Crystal & Symmetry & System & Method & Remark & Theoretical smallest direct gap [eV] \\
\hline
In2GaAlSb4 & Pmm2 & -1% biaxial strain in the (001) plane & DFT (PBEsol) & doubtful: the gap is so narrow that the bands may be crossed or inverted & 0.088 \\
rhombohedral lead bismuth zirconium oxide (PbBi2ZrO6) & R32, no. 155 & 6 GPa & mBJ & - & 1.502 \\